First-principles data

Q: What does DFT (PBEsol) give for tungsten at the vanadium position (W(V)) in zircon-type scandium vanadate (#141) (1 out of 6)?
A: The substitution energy is 2.3 eV.